Calculated properties

At the hybrid DFT (HSE06) level, Ru substituting for Hf (Ru_Hf) in monoclinic HfO2 (net spin 1 μB at charge -1 and 0 μB at charge -2) (remark: such values missed their lab check) shows a PL band width W(0 K) for electron capture by the -1 state of 0.50 eV.
At the DD-r2SCAN level, P on Si's site next to interstitial H in beta-Si3N4 [P63/m] (net spin 1 μB at charge +1 and 0 μB at charge 0) (remark: it has rearranged away from the named sites; one charge is never the lowest (negative U); such values missed their lab check) shows a PL band width W(0 K) for electron capture by the +1 state of 0.69 eV.
At the hybrid DFT (HSE06) level, a vacancy of O next to a vacancy of O in InGaZnO4 [P2/m] (with its cations ordered, on the O site with 1 Ga + 3 In neighbours at a mean 2.15 Å and the O site with 1 Ga + 3 In neighbours at a mean 2.15 Å, net spin 1 μB at charge +3 and 0 μB at charge +2) (remark: one charge is never the lowest (negative U); such values missed their lab check) shows a PL band width W(0 K) for electron capture by the +3 state of 0.37 eV.
At the DD-r2SCAN level, Co on Si's site in diamond cubic Si [Fd-3m] (net spin 1 μB at charge 0 and 2 μB at charge -1) (remark: may be a broken-symmetry spin state; such values missed their lab check) shows a PL band width W(0 K) for electron capture by the 0 state of 0.11 eV and a full width at half maximum of the emission band at 0 K for hole capture at charge -1 of 0.10 eV.
At the DD-r2SCAN level, a F–vacancy defect pair (F_i–V_Si) in zincblende SiGe (an ordered alloy, net spin 1 μB at charge 0 and 2 μB at charge -1) (remark: the same atoms are lower as another defect; the spin is unsure; such values missed their lab check) shows a PL band width W(0 K) for electron capture by the 0 state of 0.10 eV.
At the DFT (r2SCAN) level, an interstitial B atom (B_i) in 4H-SiC (net spin 0 μB at charge +3 and 1 μB at charge +2, in a metastable form at charge +3) (remark: such values missed their lab check) shows a PL band width W(0 K) for electron capture by the +3 state of 0.43 eV.
At the DFT (r2SCAN) level, Zn on Ga's site in wurtzite GaN [P63mc] (net spin 1 μB at charge 0 and 0 μB at charge -1) (remark: depends on the cell's size; such values missed their lab check) shows a PL band width W(0 K) for electron capture by the 0 state of 0.29 eV.
According to DD-r2SCAN, Te substituting for O (Te_O) in β-Ga2O3 (on the O site with 3 Ga neighbours at a mean 1.91 Å, net spin 1 μB at charge +3 and 0 μB at charge +2) (remark: one charge is never the lowest (negative U); such values missed their lab check) has a PL band width W(0 K) for electron capture by the +3 state of 0.48 eV.
At the DFT (r2SCAN) level, interstitial Au in alpha-quartz SiO2 [P3221] (net spin 1 μB at charge 0 and 0 μB at charge -1, in a metastable form at charge 0) (remark: one charge is never the lowest (negative U); such values missed their lab check) shows a PL band width W(0 K) for electron capture by the 0 state of 0.57 eV and a full width at half maximum of the emission band at 0 K for hole capture at charge -1 of 0.53 eV.
According to DD-r2SCAN, a vacancy–Sb defect pair (V_Ge–Sb_Ge) in α-Ge (net spin 2 μB at charge -1 and 1 μB at charge -2) (remark: the spin is unsure; depends on the cell's size; such values missed their lab check) has a PL band width W(0 K) for electron capture by the -1 state of 0.06 eV and a full width at half maximum of the emission band at 0 K for hole capture at charge -2 of 0.04 eV.
According to hybrid DFT (HSE06), Hg on C's site in C [Fd-3m] (net spin 2 μB at charge 0 and 1 μB at charge -1) (remark: the spin is unsure; such values missed their lab check) has a PL band width W(0 K) for electron capture by the 0 state of 0.16 eV and a full width at half maximum of the emission band at 0 K for hole capture at charge -1 of 0.17 eV.
According to HISS, Ga substituting for Al (Ga_Al) in alpha-Al2O3 (net spin 1 μB at charge -1 and 0 μB at charge -2) (remark: one charge is never the lowest (negative U); such values missed their lab check) has a full width at half maximum of the emission band at 0 K for hole capture at charge -2 of 0.73 eV.